DFT results

junction of two bcc Mo(110) electrodes separated by C at 12.5 atoms per nm², listed from the bottom up, close-packed rows parallel by PBEsol + Landauer transport (remark: the same calculation in r2SCAN missed its lab check on sharp joins of pure metals; an idealized interface; a lower structure may exist) => specific resistance 1.29 fΩ m², mean electron reflection probability 60.6 %, Landauer conductance per area 0.4708 ×10¹⁵ S/m²
CoSi2 (Fm-3m, cubic), hydrogen atoms inserted at random interstitial positions, 5.8 per 100 lattice sites by PBEsol => typical distance from H to the nearest H 3.38 Å, typical distance from H to the nearest Co 1.47 Å, typical distance from H to the nearest Si 1.95 Å, typical distance from Co to the nearest Co 3.71 Å, typical distance from Co to the nearest Si 2.29 Å, typical distance from Si to the nearest Si 2.61 Å
a shorted capacitor of wurtzite GaN (0001) between Au(111) electrodes, 8 cation planes thick, fcc Au strained to fit the film, abrupt single-domain model by r²SCAN+rVV10 (remark: the same calculation in HSE06 missed its lab check; in GaN, electron barriers came out too high and hole barriers too low) => electron barrier (interface that the polarization points away from) 1.77 eV, electron barrier (interface that the polarization points toward) 0.96 eV, hole barrier (interface that the polarization points away from) 0.58 eV, hole barrier (interface that the polarization points toward) 1.39 eV
clean (110) facet of W, reaction WOCl4 → WOCl3* + Cl* at a full inhibitor layer of butanethiol (bound by BuSH → C4H9* + S* + ½ H2; 2.7 per nm²), 1.48 nm² cell by r²SCAN+rVV10 (remark: not checked against measurements; the inhibitors move aside, over an unknown barrier) => reaction energy (from the separated reactants to the adsorbed products) -2.42 eV
hydroxylated monoclinic ZrO2(-111), with 4.5 bridging OH per nm², reaction O-H* + MoO2Cl2 → O-MoO2Cl* + HCl at a full inhibitor layer of trimethoxy(propyl)silane (bound by Si(nPr)(OMe)3 + H* → SiC5H13O2* + CH4O; 2.3 per nm²), 1.33 nm² cell by optB88-vdW//r²SCAN+rVV10 (remark: not checked against measurements; other bonds change too) => reaction energy (from the separated reactants to the adsorbed products) 0.75 eV, reaction energy (from the separated reactants to the separated products) -0.04 eV
SiF3* → SiF2* + F* on the Si-terminated Mo3Si(110) surface by harmonic transition-state theory on r²SCAN+rVV10//rev-vdW-DF2 (remark: the same calculation in rev-vdW-DF2 missed its lab check on barriers) => log10 of the forward rate constant in s⁻¹ (200 °C) 7.1, log10 of the forward rate constant in s⁻¹ (300 °C) 8.1, log10 of the forward rate constant in s⁻¹ (400 °C) 8.7, log10 of the backward rate constant in s⁻¹ (300 °C, per site at unit coverages) 11.4
SiMe3Cl adsorbed on α-cristobalite SiO2(101) with 4.9 single silanols per nm², coverage 0.61 per nm², intact by RPBE-D3//r²SCAN+rVV10 (remark: the same calculation in r2SCAN+rVV10 missed its lab check) => adsorption energy (negative if bound) -0.49 eV
one Ru atom on suspended graphene with a H-saturated double vacancy, each of its 4 edge atoms bearing one H by RPBE on r²SCAN+rVV10 geometries (remark: the same calculation in r2SCAN+rVV10 missed its lab check; a lower state that displaces an atom of the sheet isn't counted) => binding energy (at its deepest site, against the free atom, positive if bound) 2.76 eV, energy relative to an adatom on the pristine sheet (at its deepest site) -1.84 eV
alpha-quartz GeO2 (P3121), vacancy of O, in its lowest form at each charge by DD-r²SCAN (remark: not checked against measurements) => lowest principal value of the elastic dipole (positive if it expands the crystal) (charge 0) -6.9 eV, middle principal value of the elastic dipole (positive if it expands the crystal) (charge 0) -1.4 eV, highest principal value of the elastic dipole (positive if it expands the crystal) (charge 0) 0.6 eV
CH3 adsorbed on Ru(0001) in the presence of 1.3 preadsorbed ethylbenzene molecules per nm², 1.59 nm² cell, PhEt: ethylbenzene by RPBE//rev-vdW-DF2 (remark: the same calculation in rev-vdW-DF2 missed its lab check on clean surfaces) => adsorption energy (negative if bound) -1.60 eV
Al(iPr-amd)I2 adsorbed on Al-terminated θ-CuAl2(001), iPr-amd: N,N'-diisopropylacetamidinate by r²SCAN+rVV10//rev-vdW-DF2 (remark: the same calculation in rev-vdW-DF2 missed its lab check on binding energies; some starts fell apart, so it may be short-lived) => harmonic free energy of adsorption at 10 Pa (200 °C) 0.23 eV, harmonic free energy of adsorption at 10 Pa (300 °C) 0.59 eV, harmonic free energy of adsorption at 10 Pa (400 °C) 0.95 eV
AsH3 on hydroxylated monoclinic HfO2(-111) with 2.3 terminal and 2.3 bridging OH per nm², coverage 0.76 per nm², intact by ωB97M-V//r²SCAN+rVV10 (remark: not checked against measurements) => adsorption energy (negative if bound) -0.73 eV
clean (111) facet of Cu, H2O adsorbed on a full inhibitor layer of acetic acid (bound by AcOH → C2H3O2* + ½ H2; 6.7 per nm²), 1.48 nm² cell by rev-vdW-DF2//r²SCAN+rVV10 (remark: r2SCAN+rVV10 missed its lab check on layers' densities and losses; includes a rearrangement of the surface) => molecular adsorption energy (negative if bound) -0.27 eV
amorphous In-Zn oxide (In:Zn = 2:1), O atom (of those within 4 Å) whose 1s level changes most at interstitial H (charge -1) by LAK ΔSCF on r²SCAN geometries (remark: not checked against measurements; a learned potential made the glass; some sites aren't minima in HSE06; most sites probably have a lower form) => scatter (1σ) of the core-level O 1s binding-energy shift (over 8 sites) 0.29 eV
the Σ25 (430)[001] symmetric tilt grain boundary in bcc Nb by r²SCAN (remark: may depend on the cell's size) => radius of the largest interstitial hole, to the nearest nucleus 2.07 Å
SiBr2N(CH3)2* → N(CH3)2* + SiBr2* on Si-terminated TaSi2(10-12) by harmonic transition-state theory on rev-vdW-DF2 (remark: this method missed its lab check on barriers) => log10 of the forward rate constant in s⁻¹ (200 °C) 5.6, log10 of the forward rate constant in s⁻¹ (300 °C) 7.0, log10 of the forward rate constant in s⁻¹ (400 °C) 7.9, log10 of the backward rate constant in s⁻¹ (300 °C, per site at unit coverages) 8.5
wurtzite AlN co-doped with Zn (8.33% of cation sites) and Ti (8.33% of cation sites), (0001) film at -2% biaxial strain, one quasi-random Al40Zn4Ti4N48 cell by PBEsol (remark: not checked against measurements) => static permittivity perpendicular to c (at fixed strain) 9.05, static permittivity along c (at fixed strain) 11.47
cubic Y2O3 (Ia-3, cubic), Pd substitutional on Y, on the 8a site with 6 O neighbours at a mean 2.28 Å by G0W0 from r²SCAN + r²SCAN relaxation energies (remark: less sure for a partly filled d or f shell; a charge may not be stable; the host's gap may be too narrow; not converged with the cell's size; not checked against measurements) => transition level above valence band (-2/-3) 4.42 eV
amorphous InGaZnO4 of low density (4.75 g/cm³), Ga atom (bonded to 4 O; 3.87 Å from the defect) at interstitial H (charge -1; as H on metal; nearest metals Ga at 1.6 Å, Zn at 2.4 Å, Ga at 3.3 Å, Zn at 3.4 Å and Zn at 3.5 Å) by r²SCAN (remark: such values missed their lab check; a learned potential made the glass; usually not the lowest form at this charge) => quadrupole coupling C_Q of ⁷¹Ga 16.8 MHz, field-gradient asymmetry η 0.25
hydrogen-passivated germanium (001) surface with 2×1 periodicity, reaction Si2H6(g) + H* → SiH3* + SiH4(g) (exchange with a surface group; the two bonds swap partners) at a surface Ge atom, 2.56 nm² cell by HSE06-D3(BJ)//r²SCAN+rVV10 (remark: not checked against measurements) => adsorption energy before reaction (negative if bound) -0.56 eV, reaction energy (from the separated reactants to the separated products) -0.51 eV, reaction energy (from the separated reactants to the adsorbed products, before desorption) -0.79 eV, desorption energy of the gaseous product 0.29 eV
the reaction Ni(dmap)2* → Ni(CH3N(CH3)CH2C(CH3)O)(dmap)* + H* on Ni/Si-terminated NiSi(111), dmap: 1-dimethylamino-2-propoxide by harmonic transition-state theory on RPBE//rev-vdW-DF2 => log10 of the forward rate constant in s⁻¹ (200 °C) 7.4, log10 of the forward rate constant in s⁻¹ (300 °C) 8.5, log10 of the forward rate constant in s⁻¹ (400 °C) 9.4, log10 of the backward rate constant in s⁻¹ (300 °C, per site at unit coverages) -2.8, log10 of the reaction probability per collision from the gas (300 °C) -6.9
one Sb atom on free-standing monolayer 1H-WS2 with one W vacancy by rev-vdW-DF2 on r²SCAN+rVV10 geometries (remark: not checked against measurements; a trap on the path costs more to leave; assumes that the spin changes freely; leaving the opening costs more) => barrier to pass through the sheet from where it lands 1.28 eV
isolated neutral Ga–Sb atom pair, lowest electronic state found, head-on collision, by centre-of-mass energy by scalar-relativistic MP2 (remark: not checked against measurements) => distance of closest approach (at 1 eV) 1.926 Å, distance of closest approach (at 3 eV) 1.811 Å, distance of closest approach (at 10 eV) 1.609 Å, distance of closest approach (at 30 eV) 1.376 Å, distance of closest approach (at 100 eV) 1.111 Å, distance of closest approach (at 300 eV) 0.886 Å
substrate-free Hf0.5Zr0.5O2 film 8 cation layers thick, cut parallel to the (100) plane of the non-polar Pbcn crystal, indexed on a 4.9 × 5.7 × 5.2 Å cell, Hf and Zr in alternate planes, bare by r²SCAN+rVV10 (remark: not checked against measurements) => mean bond length in cation layer 1 (counted from the surface, mean of both faces) 2.018 Å, mean bond length in cation layer 2 (counted from the surface, mean of both faces) 2.090 Å, mean bond length in cation layer 3 (counted from the surface, mean of both faces) 2.089 Å, mean bond length in cation layer 4 (counted from the surface, mean of both faces) 2.089 Å